First-principles data

Calculations on In substituting for Ta in tantalum disulfide (R-3m, no. 166) (substitution level 1/8) with r2SCAN+D3(BJ) yield a density of states within about 0.4 eV of the Fermi level of 0.394 states/eV per atom. Calculations on La2ZnIn intermetallic (P4/mmm, no. 123) with DFT-PBEsol yield a lowest optical phonon at the zone centre (negative if imaginary) of 81.53 cm⁻¹. With HSE06+D3(BJ), we obtain for a neutral Te self-interstitial in Zr3TaSe7Te (Cm, no. 8) (36-atom simulation cell, with respect to the elemental phases) (remark: doubtful: it includes the strain energy of another functional's geometry) a formation energy of 1.89 eV. Calculations on the (010) surface of Al5NAs4 (Cm) (7.7 Å film) with WC (remark: doubtful: it includes the strain energy of another functional's geometry) yield a surface energy of 0.68 J/m2. Calculations on Al substituting for Si (next to 4 Si) in GeSi2 (Pmna, no. 53) (substitution level 1/16) with DFT-r2SCAN yield a substitution energy of 0.77 eV. Calculations on Cr2Ag2SbS6(010) surface (C2/m, no. 12) (d_slab = 5.4 Å) with DFT-PBEsol yield an ionization energy of 5.11 eV. With AM05, we obtain for Cd substituting for In (site 2 of 2) in TlInBr3 (R3) (1 in 6) (remark: doubtful: the moment doesn't fit the electron count, so bands are partly filled on this k-mesh) a net spin moment of the cell of 0.555 μB and a largest spin moment on one atom of 0.142 μB. With PET-OMat-S (machine-learned potential), we obtain for Fe2Pd3Ni (C2/m) a shear modulus (Hill average) of 94.79 GPa, a Young's modulus (Hill average) of 208.8 GPa, a Poisson's ratio (Hill average) of 0.102, a longitudinal speed of sound in a polycrystal of 4.516 km/s, a transverse speed of sound in a polycrystal of 3.008 km/s and an elastic Debye temperature of 417.1 K. Calculations on In substituting for Ti (site 1 of 2) in HfTi2SiC4 (P3m1, no. 156) (substitution level 1/8) with TM (remark: doubtful: it includes the strain energy of another functional's geometry) yield a substitution energy of 3.64 eV. Calculations on U2SiGeO7N (C2, no. 5) (middle one of the dopant pairs) with MACE-MPA-0 (machine-learned potential) yield an interaction energy of the pair (negative for attraction) of 0.059 eV. Calculations on a nanosheet of PbAt2 (P6_3mc, no. 186) (1-layer) with DFT (LDA) yield a calculated smallest direct gap of 2.352 eV. Calculations on a (101) slab of Pt4AgCu5 intermetallic (P4/mmm, no. 123) (d_slab = 8.1 Å) with DFT-PBEsol yield a density of states within about 0.2 eV of the Fermi level of 0.803 states/eV per atom. Calculations on a (001) slab of tantalum titanium carbide Ta4TiC5 (Immm, no. 71) (d_slab = 7.8 Å) with DFT-PBEsol yield a work function of 4.12 eV. With r2SCAN+D3(BJ), we obtain for a (001) slab of calcium rhodium fluoride Ca2RhF8 (C2/m, no. 12) (d_slab = 8.5 Å) an electron affinity of 6.06 eV. Calculations on Bi substituting for Ti in γ-CuTi-type TiAg (substitution level 1/16) with mBEEF yield a density of states within about 0.4 eV of the Fermi level of 0.584 states/eV per atom. With DFT-r2SCAN, we obtain for Cd substituting for Ge in L12 Ni3Ge (substitution level 1/8) a substitution energy of 1.86 eV. Calculations on a (110)-oriented film of Mg2YAg intermetallic (t ≈ 7 Å, outermost Mg atoms replaced with Cd) with DFT-r2SCAN yield a density of states within about 0.2 eV of the Fermi level of 0.704 states/eV per atom. Calculations on Ge9Si2C (P3m1) with HSE12 yield a density of states within about 0.4 eV of the Fermi level of 0.042 states/eV per atom. Calculations on V8O19N (P1, no. 1) with DFT (LDA) yield a largest spin moment on one atom of 0.796 μB. With rMS-RPBEl, we obtain for NbPdZn2 intermetallic (P4/mmm, no. 123) a calculated band gap of 0.00 eV. Calculations on a (110) slab of W4Mo3 intermetallic (C2/m, no. 12) (d_slab = 4.3 Å) with DFT-HSE06 yield a work function of 4.61 eV. Calculations on the cadmium indium aluminum nitride CdIn5Al6N12 (Amm2, no. 38) (close dopant pair) with DFT-HSE06 (remark: doubtful: it includes the strain energy of another functional's geometry) yield an interaction energy of the pair (negative for attraction) of 0.107 eV. With DFT-r2SCAN, we obtain for Cu3BiS4 (P-43m) a lattice constant a of 5.449 Å, a density of 5.419 g/cm³, a mean distance to the nearest neighbour of 2.330 Å and a mean distance from Bi to its 4 nearest neighbours of 2.594 Å. With DFT-r2SCAN, we obtain for a (100) slab of CuZn2Al intermetallic (Pmmn, no. 59) (d_slab = 4.3 Å) a density of states within about 0.2 eV of the Fermi level of 0.345 states/eV per atom.